Computed values

Task: estimate the r²SCAN result for KBaZnFeO4 in P-1.
Answer: bulk modulus 62 GPa

Task: estimate the r²SCAN+rVV10 result for Hf4S5 in Pmn21.
Answer: volume 19 Å³/atom